First-principles data

Compound & Symmetry & Theory & Reflectance (450 nm) [%] & Reflectance (550 nm) [%] & Reflectance (633 nm) [%] & Reflectance (650 nm) [%] \\
\hline
UFe2Ni & P4/mmm & DFT-r2SCAN & 51 & 56 & 59 & 60 \\
Zr$_2$CBi & No. 194 & DFT-r2SCAN & 44 & 51 & 51 & 52 \\
Mg2AgN & Cmcm & DFT-r2SCAN & 46 & 54 & 61 & 62 \\
Zr$_4$InBiN$_2$ & No. 187 & DFT-r2SCAN & 52 & 58 & 60 & 58 \\
PtTe$_5$ & No. 12 & r2SCAN+rVV10 & 67 & 77 & 78 & 77 \\
HfGa$_7$ & No. 225 & DFT-r2SCAN & 76 & 76 & 82 & 83 \\
Zr2NiRh & P21/m & DFT-r2SCAN & 48 & 55 & 58 & 59 \\
Sc$_2$Pt$_4$SnSi & No. 38 & DFT-r2SCAN & 46 & 49 & 48 & 48 \\